Calculations on MoCl5 adsorbed on a full inhibitor layer of bis(dimethylamino)dimethylsilane (bound by SiMe2(NMe2)2 → SiC6H17N2* + ½ H2; 1.9 per nm²), less one molecule per cell, on clean Ru(0001) (1.57 nm² cell) with r2SCAN+rVV10 yield a minimum Cl(molecule)–Ru(surface) distance of 2.44 Å, a minimum Mo(molecule)–Ru(surface) distance of 2.42 Å, a z-position of the precursor Mo relative to the top heavy atom of the undisturbed layer of -2.6 Å and a q_Bader of the adsorbed molecule of -1.44 e.